DD-PBE0 predicts that a substitutional Na impurity at the Rb site (Na_{Rb}) (site 2 of 2) in Rb2ThSnS4 [P2/m, No. 10] (1 out of 8) has a calculated largest eigenvalue gap in the neighborhood of the Fermi level of 2.313 eV and a calculated energy gap between occupied and unoccupied states of 2.313 eV.